{"compound": "ZrPt3Se8", "space_group": "C2/m", "method": "PBE+D3(BJ)", "density of states within about 0.4 eV of the Fermi level [states/eV per atom]": 0.255}
{"compound": "CoNi5Cu2Al8", "space_group": "Cmmm", "method": "SCAN", "density of states within about 0.4 eV of the Fermi level [states/eV per atom]": 0.388}
{"compound": "CaNaO2", "space_group": "P4/mmm", "method": "r2SCAN+rVV10", "remark": "doubtful", "density of states within about 0.4 eV of the Fermi level [states/eV per atom]": 1.069}
{"compound": "Hf₃Zr₄N₇", "space_group": "No. 12", "system": "+2% equibiaxial strain in (100)", "method": "PBE", "density of states within about 0.4 eV of the Fermi level [states/eV per atom]": 0.334, "energy relative to the unstrained cell [meV/atom]": 12.92, "mean in-plane stress, positive in tension [GPa]": 8.757}
{"compound": "Hf₂TiNbN₄", "space_group": "No. 74", "system": "ordered Imma structure with 46% unlike-atom pairs", "method": "TPSS", "density of states within about 0.4 eV of the Fermi level [states/eV per atom]": 0.366}
{"compound": "Sn3Si7C2", "space_group": "P3m1", "method": "r²SCAN", "density of states within about 0.4 eV of the Fermi level [states/eV per atom]": 0.193}
{"compound": "HfTaN", "space_group": "Pm", "method": "SCAN", "density of states within about 0.4 eV of the Fermi level [states/eV per atom]": 0.332}
{"compound": "Ti₂TaRh₆Pt₃", "space_group": "No. 25", "system": "cell parameters taken from Ti₂TaCo₆Pt₃", "method": "LDA", "density of states within about 0.4 eV of the Fermi level [states/eV per atom]": 0.453}
{"compound": "VW₂CN₂", "space_group": "No. 156", "system": "2 GPa", "method": "SCAN", "density of states within about 0.4 eV of the Fermi level [states/eV per atom]": 0.525}
{"compound": "AlB₅N₄As₂", "space_group": "No. 156", "system": "cell parameters taken from AlB₅N₄P₂", "method": "r²SCAN", "density of states within about 0.4 eV of the Fermi level [states/eV per atom]": 0.255}
{"compound": "MoGeSi", "space_group": "No. 99", "method": "LDA", "density of states within about 0.4 eV of the Fermi level [states/eV per atom]": 0.172}
{"compound": "MnFe₅Ni₆", "space_group": "No. 123", "method": "PBEsol", "density of states within about 0.4 eV of the Fermi level [states/eV per atom]": 0.943, "spin polarisation near the Fermi level [%]": -7.84, "largest spin moment on one atom [μB]": 2.521}
{"compound": "Al₁₃Os₄", "space_group": "No. 12", "method": "PBEsol", "density of states within about 0.4 eV of the Fermi level [states/eV per atom]": 0.249}
{"compound": "Hf₂VRh", "space_group": "No. 123", "system": "ordered P4/mmm structure with 33% unlike-atom pairs", "method": "PBEsol", "density of states within about 0.4 eV of the Fermi level [states/eV per atom]": 1.055}
{"compound": "SnGe5Si2", "space_group": "P3m1", "system": "P3m1 order with 20% unlike pairs", "method": "LDA", "density of states within about 0.4 eV of the Fermi level [states/eV per atom]": 0.101}
{"compound": "HgBa2Ca2Cu3O8", "space_group": "P4/mmm", "system": "+1% biaxial strain in the (001) plane", "method": "PBE", "remark": "doubtful: the average over energy may be far from the value at the Fermi level itself, and can even change the other way", "density of states within about 0.4 eV of the Fermi level [states/eV per atom]": 0.161}
{"compound": "LaNi₂Zn", "space_group": "No. 194", "system": "+3% equibiaxial strain in (101̄0)", "method": "PBEsol", "density of states within about 0.4 eV of the Fermi level [states/eV per atom]": 0.694}
{"compound": "BiTiO₃", "space_group": "No. 160", "method": "r²SCAN", "density of states within about 0.4 eV of the Fermi level [states/eV per atom]": 0.555}
{"compound": "Na₂VAlO₄", "space_group": "No. 12", "system": "moments aligned ferromagnetically", "method": "PBE", "density of states within about 0.4 eV of the Fermi level [states/eV per atom]": 0.279, "spin polarisation near the Fermi level [%]": 99.00, "largest spin moment on one atom [μB]": 1.488}
{"compound": "CsMn2P2", "space_group": "I4/mmm", "system": "no spin", "method": "WC", "density of states within about 0.4 eV of the Fermi level [states/eV per atom]": 1.353}
{"compound": "Na₃Fe₃PtO₈", "space_group": "No. 166", "method": "PBEsol", "remark": "not the ground state; doubtful: the cells may be in different spin or electronic states, so their differences needn't come from the stated change", "density of states within about 0.4 eV of the Fermi level [states/eV per atom]": 0.495, "spin polarisation near the Fermi level [%]": -10.22, "largest spin moment on one atom [μB]": 3.841}
{"compound": "PdSe", "space_group": "P42/m", "method": "PBEsol", "density of states within about 0.4 eV of the Fermi level [states/eV per atom]": 0.221}
{"compound": "Fe4BiP", "space_group": "P4mm", "method": "PW91", "density of states within about 0.4 eV of the Fermi level [states/eV per atom]": 0.979, "largest spin moment on one atom [μB]": 2.484}
{"compound": "PbSiCSn", "space_group": "No. 156", "system": "cell parameters taken from GeSiCSn", "method": "rev-vdW-DF2", "density of states within about 0.4 eV of the Fermi level [states/eV per atom]": 0.364}
{"compound": "ordered NbW₀.₅Mo₀.₅S₄", "space_group": "No. 25", "system": "+2% equibiaxial strain in (010)", "method": "r²SCAN", "density of states within about 0.4 eV of the Fermi level [states/eV per atom]": 0.386}
{"compound": "GeInSb3Te7", "space_group": "P3m1", "method": "LDA", "density of states within about 0.4 eV of the Fermi level [states/eV per atom]": 0.215}
{"compound": "GeWO₅", "space_group": "No. 51", "system": "under uniaxial strain of +1.5% in the [100] direction, other dimensions fixed", "method": "PBE", "remark": "doubtful", "density of states within about 0.4 eV of the Fermi level [states/eV per atom]": 0.167}
{"compound": "TiTa₂NbCo₈", "space_group": "No. 160", "system": "under uniaxial strain of -0.8% in the [0001] direction", "method": "r2SCAN+rVV10", "density of states within about 0.4 eV of the Fermi level [states/eV per atom]": 1.086, "spin polarisation near the Fermi level [%]": 1.47, "largest spin moment on one atom [μB]": 1.459}
{"compound": "WTi₃O₈", "space_group": "No. 21", "method": "LDA", "remark": "doubtful", "density of states within about 0.4 eV of the Fermi level [states/eV per atom]": 0.553, "spin polarisation near the Fermi level [%]": 30.31}
{"compound": "Hf₂Zr₃NbN₆", "space_group": "No. 156", "system": "under +1.2% shear between [11̄00] and [0001]", "method": "r²SCAN", "density of states within about 0.4 eV of the Fermi level [states/eV per atom]": 0.269}
{"compound": "Ba₂FeSnO₆", "space_group": "No. 47", "method": "PBEsol", "density of states within about 0.4 eV of the Fermi level [states/eV per atom]": 0.118, "spin polarisation near the Fermi level [%]": -18.30, "largest spin moment on one atom [μB]": 3.210, "energy relative to the P4/mmm structure [meV/atom]": -0.65}
{"compound": "Nb3AlC2", "space_group": "P63/mmc", "method": "r2SCAN+D3(BJ)", "density of states within about 0.4 eV of the Fermi level [states/eV per atom]": 0.267}